Computed values

| Formula | Space group | Case | Method | Remark | Substitution energy [eV] |
|---|---|---|---|---|---|
| RuPd7 | Fm-3m | Ni substituting for Ru, 1 in 4 | DFT (PBEsol) | doubtful | -0.6 |
| La<sub>5</sub>Cu<sub>2</sub>Bi | I4/mcm, tetragonal | Ca<sub>La</sub> center (12-fold site), 1 out of 20 | DFT (r2SCAN) | doubtful: the cells may differ in a second way, such as a distortion that only some of them made, so their differences needn't come from the stated change | 0.0 |
| chalcopyrite-type ZnSnP<sub>2</sub> | - | Y<sub>Sn</sub> center, 1 out of 8 | hybrid DFT (HSE06) | doubtful: it includes the strain energy of another functional's geometry | -0.4 |
| Sc<sub>3</sub>S<sub>4</sub> | P-1, triclinic | O<sub>S</sub> center (5-fold site), 1 out of 16 | hybrid DFT (HSE06) | doubtful: this method may have relaxed the cell to another structure than the given one | -1.1 |
| Zr<sub>4</sub>S<sub>2</sub>Se<sub>5</sub>Te | P3m1, trigonal | As<sub>S</sub> center (site 1 of 2), 1 out of 6 | DFT (PBEsol) | doubtful: it includes the strain energy of another functional's geometry | 2.4 |
| ilmenite-type CaSnO<sub>3</sub> | - | Ir<sub>Ca</sub> center, 1 out of 8 | optB88-vdW | doubtful: it includes the strain energy of another functional's geometry | 8.7 |
| ordered Mg<sub>0.5</sub>Zn<sub>0.5</sub>O | Cmmm, orthorhombic | Cl<sub>O</sub> center (site 3 of 4), 1 out of 12 | SevenNet-0 (machine-learned potential) | - | 4.0 |
| YScRhNi | F-43m | Nb substituting for Sc, 1 in 8 | SevenNet-0 (machine-learned potential) | - | 1.1 |